compound & case & theory & remark & indium-115 quadrupolar coupling C_Q [MHz] \\
\hline
amorphous In-Zn oxide (In:Zn = 2:1) & In atom (bonded to 6 O; 3.42 Å from the defect) at an O vacancy (charge +2; the missing O was bonded to 3 In and 1 Zn; nearest metals In at 2.3 Å, In at 2.5 Å, In at 2.6 Å, In at 2.8 Å and Zn at 2.9 Å) & HSE06 on r2SCAN geometries & such values missed their lab check, which had only other elements; a learned potential made the glass; includes a lasting rearrangement of the glass & 227 \\